Simulation summary

We ran r2SCAN+rVV10 on rubidium thallium mercury chloride (RbTlHgCl4) (P21/m, No. 11) and found that its distance to the next valence band is 0.00 eV.